Computed values

When CoFe$_{2}$Ni [No. 47] is calculated with EAM (force field), the V/N is 11 Å^3/atom.
We ran GGA-PBEsol on B2 MgSc [Pm-3m] (+1.6% uniaxial strain along [110]) and found that its V/N is 23 Å^3/atom.
When Al$_{2}$CdCu [No. 164] is calculated with GGA-PBE, the V/N is 19 Å^3/atom.
We ran PET-MAD-S 1.6 (machine-learned potential) on ordered Sn$_{0.125}$Ge$_{0.75}$Si$_{0.125}$ [No. 156] (uniaxial strain ε = +1.5% along [0001]) and found that its V/N is 24 Å^3/atom.